Computed values

Formula  Case  Method  Remark  ΔE_B(O 1s, initial state) with respect to the pristine-film O average [eV]  Initial-state O 1s core-level binding energy shift relative to the same atom in the defect-free structure [eV]
InGaZnO₄ quenched into the amorphous state at 270 K ps⁻¹  O atom (bonded to 3 Ga; 3.02 Å from the defect) at an O vacancy (charge 0; the missing O was bonded to 1 Ga and 2 Zn; nearest metals Ga at 1.5 Å, Zn at 1.7 Å, Zn at 1.9 Å, Ga at 2.7 Å and Ga at 2.7 Å)  r²SCAN  not checked against measurements; a learned potential made the glass; includes a lasting rearrangement of the glass; with the core hole its sign may differ  -0.53  0.00